formula, symmetry, functional, remark, frequency of the most intense Raman mode in the 700–1400 cm⁻¹ range [cm^-1]
K2Dy(CO3)(PO4), P21/m, r²SCAN, with a line 91% as strong at 952 cm⁻¹, 1010